| Formula | Functional | Remark | Thermochemical threshold at 0 K [eV] |
|---|---|---|---|
| the gas-phase dissociative ionization e⁻ + TiCp(NH2)2 → TiCp(NH2) + NH2⁺ + 2 e⁻ | PBE0-D3(BJ)//ωB97X-D3(BJ) | not checked against measurements | 14.87 |
| the gas-phase dissociative ionization e⁻ + BCl(NH2) → BCl + NH2⁺ + 2 e⁻ | ωB97M-V//ωB97X-D3(BJ) | not checked against measurements | 15.09 |
| gas-phase dissociative ionization e⁻ + Si(tBu)Cl3 → Si(tBu)Cl2⁺ + Cl + 2 e⁻ | PBE0-D3(BJ)//ωB97X-D3(BJ) | not checked against measurements | 11.74 |
| gas-phase ion-pair dissociation e⁻ + HfCl2 → HfCl⁺ + Cl⁻ + e⁻ | ωB97M-V//ωB97X-D3(BJ) | not checked against measurements; spin-contaminated | 8.66 |